First-principles data

formula; symmetry; system; method; remark; mean Fermi velocity vF [×10⁵ m/s]
InRuSc2; P4/mmm; r²SCAN geometry; DFT-HSE06; -; 8.21
NiW2P3; C2/m; crystal structure from r²SCAN, cell edges b, c, a in order of increasing length; DFT-r2SCAN; -; 3.64
AgAuZn2; Fm-3m; r2SCAN structure; DFT-PBEsol; -; 14.3
3R-tantalum carbosulfide; -; r²SCAN geometry; DFT-r2SCAN; without dispersion, so weakly bound layers or chains may lie too far apart; 6.62
ScPt2Si; Cmcm; r2SCAN structure, axes a < c < b; LAK; -; 6.55
In2NiY; Cmcm; r²SCAN geometry, a < c < b setting; r2SCAN with spin–orbit coupling; -; 5.39
Ru3ZrC; Pm-3m; r²SCAN geometry; r2SCAN with spin–orbit coupling; -; 5.82
Ru3Y2Ge5; Ibam; DFT-r2SCAN optimised structure, c0 < a0 < b0; DFT-r2SCAN; -; 3.68
TaNiP; Pnma; r2SCAN structure, axes b < a < c; r2SCAN with spin–orbit coupling; -; 3.99
La3Ge3Cl2; C2/m; r2SCAN structure, axes b < c < a; LAK; without dispersion, so weakly bound layers or chains may lie too far apart; 3.78
Cu2SrGe2; I4/mmm; r²SCAN geometry; DFT-HSE06; -; 10.4
WAl5; P6322; r²SCAN geometry; DFT-r2SCAN; -; 8.19
B2 CdAu; -; r²SCAN geometry; DFT-HSE06; the lattice has imaginary phonons at 295 K in one or more functionals; 17.6
NiLaAsO; P4/nmm; r²SCAN geometry; DFT-HSE06; -; 6.84
Bi6AgS9; C2/m; at the r2SCAN equilibrium geometry, lattice constants ordered b < a < c; DFT-PBEsol; without dispersion, so weakly bound layers or chains may lie too far apart; 6.76
Nb2CP MAX phase; -; r²SCAN geometry; DFT-PBEsol; -; 6.43